First-principles data

crystal, symmetry, theory, result
Zn2CuPdSr, "Imm2, orthorhombic", r²SCAN, absorptive part of the interband relative permittivity at 3 eV 7.1; absorptive part of the interband relative permittivity at 5 eV 3.0
Ga3Pd4Ca2, "Cmce, orthorhombic", r²SCAN, absorptive part of the interband relative permittivity at 0.5 eV 106; absorptive part of the interband relative permittivity at 0.75 eV 67; absorptive part of the interband relative permittivity at 1 eV 38; absorptive part of the interband relative permittivity at 1.25 eV 28; absorptive part of the interband relative permittivity at 1.5 eV 22; absorptive part of the interband relative permittivity at 2 eV 13
Ag2SrSb2, "P4/nmm, tetragonal", r2SCAN+rVV10, absorptive part of the interband relative permittivity at 0.5 eV 29; absorptive part of the interband relative permittivity at 0.75 eV 17; absorptive part of the interband relative permittivity at 1 eV 7.4; absorptive part of the interband relative permittivity at 1.25 eV 4.9; absorptive part of the interband relative permittivity at 1.5 eV 3.8; absorptive part of the interband relative permittivity at 2 eV 9.0
RhRuMn6, "P4/mmm, tetragonal", r²SCAN, absorptive part of the interband relative permittivity at 3 eV 18; absorptive part of the interband relative permittivity at 5 eV 9.2
Al4Pt3RuY2, "P-4m2, tetragonal", r²SCAN, absorptive part of the interband relative permittivity at 3 eV 7.9; absorptive part of the interband relative permittivity at 5 eV 6.8
Rh2VNb, "P4/mmm, tetragonal", r²SCAN, absorptive part of the interband relative permittivity at 0.5 eV 83; absorptive part of the interband relative permittivity at 0.75 eV 53; absorptive part of the interband relative permittivity at 1 eV 39; absorptive part of the interband relative permittivity at 1.25 eV 39; absorptive part of the interband relative permittivity at 1.5 eV 36; absorptive part of the interband relative permittivity at 2 eV 33
Ga2Ag3Mg4, "C2/m, monoclinic", r²SCAN, absorptive part of the interband relative permittivity at 0.5 eV 108; absorptive part of the interband relative permittivity at 0.75 eV 82; absorptive part of the interband relative permittivity at 1 eV 62; absorptive part of the interband relative permittivity at 1.25 eV 41; absorptive part of the interband relative permittivity at 1.5 eV 31; absorptive part of the interband relative permittivity at 2 eV 21
Sn2ZnMgSr, "I-4m2, tetragonal", r²SCAN, absorptive part of the interband relative permittivity at 0.5 eV 21; absorptive part of the interband relative permittivity at 0.75 eV 11; absorptive part of the interband relative permittivity at 1 eV 11; absorptive part of the interband relative permittivity at 1.25 eV 12; absorptive part of the interband relative permittivity at 1.5 eV 24; absorptive part of the interband relative permittivity at 2 eV 24
Zn5Ir2Ni, "I4/mmm, tetragonal", r²SCAN, absorptive part of the interband relative permittivity at 3 eV 6.9; absorptive part of the interband relative permittivity at 5 eV 11
Zn3LaGe2, "C2/m, monoclinic", r²SCAN, absorptive part of the interband relative permittivity at 0.5 eV 69; absorptive part of the interband relative permittivity at 0.75 eV 54; absorptive part of the interband relative permittivity at 1 eV 43; absorptive part of the interband relative permittivity at 1.25 eV 31; absorptive part of the interband relative permittivity at 1.5 eV 26; absorptive part of the interband relative permittivity at 2 eV 24
Ga3In4Sr, "P4/mmm, tetragonal", r²SCAN, absorptive part of the interband relative permittivity at 0.5 eV 107; absorptive part of the interband relative permittivity at 0.75 eV 57; absorptive part of the interband relative permittivity at 1 eV 32; absorptive part of the interband relative permittivity at 1.25 eV 25; absorptive part of the interband relative permittivity at 1.5 eV 22; absorptive part of the interband relative permittivity at 2 eV 28
MgNi4Si6, I-42m, r²SCAN, absorptive part of the interband relative permittivity at 0.5 eV 60; absorptive part of the interband relative permittivity at 0.75 eV 82; absorptive part of the interband relative permittivity at 1 eV 40; absorptive part of the interband relative permittivity at 1.25 eV 26; absorptive part of the interband relative permittivity at 1.5 eV 16; absorptive part of the interband relative permittivity at 2 eV 12